Simulation summary

Compound; Symmetry; Case; Functional; ¹⁴N quadrupole coupling constant e²qQ/h [MHz]; net unpaired spin inside the atomic Voronoi polyhedron [electrons]
wurtzite AlN; P63mc, No. 186; Ni-for-Al substitution, charge -2, spin 1/2, about Cs symmetry, nucleus: N with 3 Al at 1.82 Å and 1 Ni at 2.06 Å, 2.06 Å from the atom with the most spin; r2SCAN on HSE06 geometries; 0.58; 0.024